First-principles data

* S absorbed interstitially just under the Si-terminated ZrSi₂(021) surface, c < a < b setting, S coverage 1.6 nm⁻², lowest-energy site at depth ≤ 2.58 Å: rev-vdW-DF2 (remark: metastable, as a structure with a displaced host atom lies over 1 eV lower) lowest of three vibrational eigenfrequencies with only the S atom free to move 158 cm-1, median of the three sulfur vibration frequencies in the rigid-lattice approximation 308 cm-1, frozen-host frequency of the hardest of the three vibrational modes of the sulfur atom 473 cm-1
* transition-state structure for S diffusing into NiSi₂(111) (Si termination), S areal density 2.0 × 10¹⁴ cm⁻², lowest-energy subsurface site no deeper than 2.58 Å ↔ lowest-energy site at 2.58–5.16 Å depth: rev-vdW-DF2 (remark: a whole plane shifted sideways, so it may depend on the slab's size) vibrational wavenumber of S in the frozen host (lower of two modes normal to the path) 433 cm-1, frozen-host vibration frequency of the sulfur atom for the harder of its two modes transverse to the path 441 cm-1
* TS geometry for migration of atomic sulfur into the TiSi(210) surface terminated by both Si and Ti, axes b < c < a, 1.0 S atoms/nm², between its most stable site up to 2.15 Å deep and that 2.15 to 4.3 Å deep: rev-vdW-DF2 (remark: the saddle leads to a state with a displaced host atom) vibrational wavenumber of S in the frozen host (lower of two modes normal to the path) 354 cm-1, frozen-host vibration frequency of the sulfur atom for the harder of its two modes transverse to the path 462 cm-1
* subsurface S interstitial in Rh(110), 1.6 S/nm², most stable site at depth ≤ 2.15 Å: rev-vdW-DF2 (remark: a host atom moved far off its site) lowest of three vibrational eigenfrequencies with only the S atom free to move 242 cm-1, median of the three sulfur vibration frequencies in the rigid-lattice approximation 305 cm-1, frozen-host frequency of the hardest of the three vibrational modes of the sulfur atom 426 cm-1